Calculated properties

When an In atom (bonded to 5 O; to 6 O without the defect; 2.36 Å from the defect) at an O vacancy (charge +2; the missing O was bonded to 2 In and 2 Zn; nearest metals Zn at 2.3 Å, In at 2.3 Å, In at 2.4 Å, Zn at 2.9 Å and Zn at 3.2 Å) in amorphous mixed oxide of indium, gallium and zinc in the atomic proportions 1:1:2 is calculated with LAK on r2SCAN geometries (remark: such values missed their lab check, which had only other elements; a learned potential made the glass; includes a lasting rearrangement of the glass), the quadrupole coupling C_Q of ¹¹⁵In is 210 MHz. When a single Au adatom at a close-packed step of Ag(100) is calculated with PBEsol (remark: the same calculation in r2SCAN+rVV10 missed its lab check on barriers), the hopping barrier on the upper terrace is 0.657 eV, the hopping barrier along the step's foot is 0.395 eV, the barrier for descending the step by a hop, from its upper edge is 0.786 eV, the Ehrlich-Schwoebel barrier by a hop (descent saddle less terrace saddle) is 0.179 eV, the barrier for descending the step by exchange, from its upper edge is 0.560 eV and the Ehrlich-Schwoebel barrier by exchange (descent saddle less terrace saddle) is -0.047 eV. We ran r2SCAN+rVV10 on initially bare Mo(211), after adsorbing 16.5 Br per nm² (0.97 nm² cell) (remark: a rebuilt layer, which a real surface needn't reach; r2SCAN+rVV10's magnetism here may be an artefact) and found that its mean Bader charge (added Br bonded to 2 Mo) is -0.48 e and its mean Br-Mo bond length (added Br bonded to 2 Mo) is 2.620 Å. We ran binary-encounter-Bethe (BEB) theory on G0W0 levels//ωB97X-D3(BJ) on gaseous Al(iPr)2 (name: diisopropylaluminium) (remark: not checked against measurements) and found that its electron-impact ionization rate coefficient (Maxwellian electrons, kT = 2 eV) is 1.1e-15 m³/s, its electron-impact ionization rate coefficient (Maxwellian electrons, kT = 3 eV) is 6.7e-15 m³/s, its electron-impact ionization rate coefficient (Maxwellian electrons, kT = 5 eV) is 3.7e-14 m³/s and its electron-impact ionization rate coefficient (Maxwellian electrons, kT = 10 eV) is 1.7e-13 m³/s. We ran r²SCAN on a Ga atom (bonded to 4 O; 3.19 Å from the defect) at an O vacancy (charge +2; the missing O was bonded to 3 Ga; nearest metals Ga at 1.9 Å, Ga at 1.9 Å, Ga at 2.1 Å, Ga at 3.2 Å and Zn at 3.5 Å) in a-GaZnO (Ga:Zn = 2:1) (remark: not checked against measurements; a learned potential made the glass; includes a lasting rearrangement of the glass; without the cell's charged background, about 0.2 eV higher per unit of positive charge; with the core hole its sign may differ) and found that its initial-state Ga 1s binding-energy shift (relative to its element's mean in the defect-free film) is 0.45 eV and its initial-state Ga 1s binding-energy shift (relative to the same atom without the defect) is 0.32 eV. We ran HSE06 ΔSCF on r2SCAN+rVV10 geometries on a surface O atom (bonded to 2 Ga, and to Al of the adsorbate; 1.8 Å below the adsorbate-free surface's top heavy atom) beside the adsorbed product of the step O-H* + AlMe3 → O-AlMe2* + CH4 on OH-terminated β-Ga2O3(010) with 5.8 terminal and 5.8 bridging hydroxyls per nm² (surface coverage 0.73 nm⁻²) (remark: its lab check passed, but had no case like this; the product may have lower forms) and found that its core-level O 1s binding energy (from the vacuum level of the adsorbate-free surface, calibrated to one measured line) is 535.36 eV and its core-level O 1s binding-energy shift (relative to the substrate's own line) is -0.39 eV. When a substitutional N impurity (NC) in C (#227) (overall spin moment 1 μB when the defect charge is 0, 0 μB when it is -1) is calculated with HISS (remark: such values missed their lab check), the relaxation energy (charge 0, from the geometry of charge -1) is 0.35 eV, the Huang Rhys factor (charge 0, from the geometry of charge -1) is 3.8, the effective phonon energy (charge 0, along the 0/-1 configuration coordinate) is 91 meV, the relaxation energy (charge -1, from the geometry of charge 0) is 0.38 eV, the Huang Rhys factor (charge -1, from the geometry of charge 0) is 4.1 and the effective phonon energy (charge -1, along the 0/-1 configuration coordinate) is 91 meV. We ran RPBE//rev-vdW-DF2 on the reaction Al(iPr-amd)(CH3)* → Al(iPr-amd)* + CH3* on Al-terminated NiAl(100) (iPr-amd: N,N'-diisopropylacetamidinate) (remark: a much lower path may exist) and found that its activation barrier from the adsorbed reactant is 0.20 eV. We ran PBEsol on the band of the Al-O stretch of OH bonded to two Al (the higher in wavenumber of 2 such; one mode per cell) at the reacting site after the step O-SiMe3* + TiCl4 → O-TiCl3* + SiMe3Cl (earlier: SiMe3(NMe2) binds at O-H and loses NMe2 as HNMe2) on hydroxylated α-Al2O3(0001), with 15.3 bridging OH per nm² (1.4 nm² cell) (remark: not checked against measurements; the product may have lower forms; less sure, as it couples to atoms that were held) and found that its infrared intensity (per cell, field normal to the surface) is 2.0 km/mol. When gaseous AlH(OMe)2 (name: hydridodimethoxoaluminium) is calculated with binary-encounter-Bethe (BEB) theory on G0W0 levels//ωB97X-D3(BJ) (remark: not checked against measurements), the total electron-impact ionization cross section at 12 eV is 0.279 Å², the total electron-impact ionization cross section at 15 eV is 1.43 Å², the total electron-impact ionization cross section at 20 eV is 4.17 Å², the total electron-impact ionization cross section at 30 eV is 8.25 Å², the total electron-impact ionization cross section at 50 eV is 11.8 Å² and the total electron-impact ionization cross section at 70 eV is 12.6 Å². We ran PBEsol on the band of the antisymmetric deformation of CH3 bonded to C (mixed with the antisymmetric deformation of CH3 bonded to O; 4 modes per cell) at the reacting site after the step Si-H* + Hf(MeCp)2Me(OMe) → Si-Hf(MeCp)2(OMe)* + CH4 on H-saturated Si(100)-2×1 (two H per dimer, one on each Si) (lateral cell size 1.2 nm²) (remark: not checked against measurements; the product may have lower forms) and found that its infrared intensity (per cell, field normal to the surface) is 9.5 km/mol. We ran PBEsol on F diffusion along the (11-24)[1-100] symmetric tilt grain boundary in hcp Ru (remark: the same calculation in r2SCAN missed its lab check) and found that its energy of the substitutional F above the most stable state of F there is 0.00 eV and its energy of the interstitial F above the most stable state of F there is 0.11 eV. When the aqueous oxidation of the Ge-Ge bond of Ge(OH)3-GeH3 (a cluster model of germanium) by ClO⁻ (3 further explicit waters, etchant at 1 mol/L, one-step oxidation) is calculated with LC-ωPBE-D3(BJ)/SMD//B3LYP-D4 (remark: this method missed its lab check; only the oxidant's O transfer was searched, and its Cl transfer may be much faster; ωB97M-V's barriers for Ge and SiGe are far above those from measured etch rates), the Gibbs energy barrier at 25 °C (largest rise from the reactants or any minimum reached first) is 107.9 kJ/mol and the log10 of the Eyring rate per bond in s⁻¹ (25 °C, 1 mol/L of etchant) is -6.1. We ran r2SCAN+rVV10 on a loss peak (mostly the O-H stretch of hydrogen-bonded OH bonded to Hf and In) in the infrared difference spectrum (after less before, reacting groups only, field normal to the surface, 20 cm-1 line width) of the step O-H* + O-HfCl3* → (O)2HfCl2* + HCl (earlier: HfCl4 binds at O-H and loses Cl as HCl) on amorphous InGaZnO4 with a surface OH density of 6.9 nm⁻² (lateral cell size 1.2 nm²) (remark: not checked against measurements; one small patch, and a learned potential made the glass; the product may have lower forms) and found that its infrared intensity lost (per cell, as that of one line of the same height) is 260 km/mol. When the hexagonal La2O3(0001) surface, bare to begin with, after 1.7 O per nm² were each replaced by 2 Br (lateral cell area of 1.20 nm²) is calculated with r2SCAN+rVV10 (remark: from a provisional projection), the mean ICOHP of the intact back bonds to O before the modification (surface La bonded to 1 Br of the added atoms) is -3.15 eV and the mean ICOHP of the intact back bonds to O after the modification (surface La bonded to 1 Br of the added atoms) is -3.26 eV. When the band of the O-H stretch of OH bonded to Hf (the higher in wavenumber of 2 such; one mode per cell) at the reacting site after the step Hf-O-H* + SiH(NMe2)3 → Hf-O-SiH(NMe2)2* + HNMe2 (earlier: HfCl4 binds at O-H and loses Cl as HCl, then H2O replaces the grafted group's Cl with OH, releasing HCl (three times)) on hydroxylated α-cristobalite SiO2(101) (single silanols, 4.9 OH/nm²) (lateral cell size 1.6 nm²) is calculated with PBEsol (remark: such values missed their lab check in r2SCAN+rVV10; the product may have lower forms), the harmonic wavenumber is 3787 cm-1.